Calculations on an O vacancy with added S near the interface of amorphous HfO2 on amorphous InGaZn4O7 (0.2 Å into the amorphous HfO2 from interface 1) with hybrid DFT (HSE06) (remark: one site in one model; a metastable level; the defect moves or rebonds away from this site; includes a wider rearrangement of the stack; an unsure charge correction; its depth differs with its charge; this method missed its lab check) yield a (+5/+4) charge transition level above the a-InGaZn4O7 VBM of 1.58 eV.
With harmonic transition-state theory on optB88-vdW//rev-vdW-DF2, we obtain for the reaction Sc(Me-amd)Cp2* → Sc(cyclo[CCHCHCHCH])(Me-amd)(Cp)* + H* on Al/Sc-terminated Al3Sc(111) precovered with 3.4 C2H5 per nm² (2.03 nm² cell, Me-amd: N,N'-dimethylacetamidinate) (remark: the same calculation in rev-vdW-DF2 missed its lab check on clean surfaces' barriers; may be too fast, as any rise to the separated fragments isn't counted) a log10 kf(200 °C) in s⁻¹ of 0.6, a log10 kf(300 °C) in s⁻¹ of 3.0, a log10 kf(400 °C) in s⁻¹ of 4.6 and a common logarithm of the reaction probability per surface collision from the gas phase at 300 °C, layer blocking not included of -7.3.
With LAK on r2SCAN geometries, we obtain for an O atom (bonded to 2 In and 1 Ga; 3.95 Å from the defect) at an O vacancy (charge +2; the missing O was bonded to 1 In and 2 Ga; nearest metals Ga at 1.9 Å, In at 2.0 Å, Ga at 2.2 Å, In at 2.9 Å and Ga at 3.6 Å) in amorphous InGaZnO_x (In/Ga/Zn molar ratio 2/3/1) (remark: such values missed their lab check; a learned potential made the glass; includes a lasting rearrangement of the glass) a ¹⁷O quadrupolar coupling constant C_Q of 2.88 MHz.
Calculations on the reaction Ir(hfac)(CO)2(g) + Zn(C2H5)2(g) → Ir(s) + Zn(C2H5)(hfac)(g) + C2H4(g) + 2 CO(g) + 1/2 H2(g) (hfac: hexafluoroacetylacetonate) with ωB97M-V with measured sublimation enthalpies (remark: this method missed its lab check) yield a heat of reaction at 298 K (ΔH) of 0.30 eV.
Calculations on an unsupported 8-cation-layer (011) slab cleaved from ferroelectric o-Hf0.5Zr0.5O2 (Pca21) (polar axis c, Hf and Zr in alternate planes, with 1 × (O replaced by N on the positive face and H⁺ added on the negative face) per 37 Å² cell) with HSE06 on r2SCAN+rVV10 geometries (remark: not checked against measurements; the bare film is only metastable; sensitive to the arrangement of H) yield a change in ionization potential relative to the bare film (from the bulk VBM, averaged over both surfaces) of -0.01 eV.
Calculations on the Ti–B complex (TiMg–BMg) in periclase (magnesium oxide) (charge +3, atom: O with 1 Ti at 1.92 Å and 4 Mg at 2.07 to 2.20 Å, 1.9 Å from the defect) with r2SCAN ΔSCF (remark: such values missed their lab check) yield an O 1s core-level binding energy shift from the defect-free crystal of 1.29 eV, an initial-state term of ΔEB(O 1s) (defective minus perfect crystal) of 1.84 eV and a screening contribution to the O 1s binding-energy shift with respect to the pristine crystal of -0.55 eV.
With LAK with a full core hole on r2SCAN geometries, we obtain for an O atom (neighbours Ga at 1.85 Å (which has 5 O), Ga at 1.89 Å (4 O), Ga at 1.90 Å (5 O); 2.39 Å from the defect) at an O vacancy (charge +2; the missing O was bonded to 4 Ga; nearest metals Ga at 2.0 Å, Ga at 2.1 Å, Ga at 2.5 Å, Ga at 2.7 Å and Ga at 3.1 Å) in amorphous form of Ga2O3 (broadening = 1 eV, energy calibrated to expt. ZnO peak) (remark: such values missed their lab check; a learned potential made the glass) a photon energy at which the O K-edge absorption cross section first reaches 0.25 Mb of 533.20 eV, an O K-edge XAS centroid (528–548 eV) of 538.93 eV, an O K-edge XANES peak energy (peak 1 of 3) of 534.8 eV, an energy of the 2nd of 3 maxima in the oxygen K-edge X-ray absorption spectrum of 537.8 eV and an O K-edge absorption peak energy (3rd of 3 peaks) of 546.1 eV.
With optB88-vdW//rev-vdW-DF2, we obtain for the reaction cyclo[CCHCHCHCH]* → cyclo[CCCHCHCH]* + H* on Mo/N-terminated β-Mo2N(001) (remark: not checked against measurements) a reaction energy at infinite separation of the adsorbed species of -0.03 eV.